Calculated properties

LaYPt<sub>2</sub>B<sub>2</sub>N<sub>2</sub> in P4mm; revTPSS; density of states within about 0.2 eV of the Fermi energy: 0.275 states/eV per atom
Au<sub>3</sub>Zn in Cmmm; DFT (LDA); density of states within about 0.2 eV of the Fermi energy: 0.289 states/eV per atom; average v<sub>F</sub>: 9.706 10⁵ m/s
Hf2GaN in P63/mmc, +0.5% uniaxial strain along [1-100]; GAM; density of states within about 0.2 eV of the Fermi energy: 0.328 states/eV per atom; total energy per atom referenced to zero strain: 0.296 meV per atom; longitudinal stress in uniaxial tension (+) or compression (−): 1.279 GPa
NbNiGe in P4/nmm, constrained to the ZrNiGe lattice; DFT-r2SCAN; density of states within about 0.2 eV of the Fermi energy: 0.805 states/eV per atom; direction-averaged Drude plasma frequency: 3.300 eV; Drude plasma frequency for light polarized in the basal plane: 3.418 eV; c-axis unscreened plasma energy: 3.050 eV; ⟨ρλ⟩ (orientational average): 13.89 10⁻¹⁶ Ω m²; ρλ figure of merit for basal-plane transport: 12.85 10⁻¹⁶ Ω m²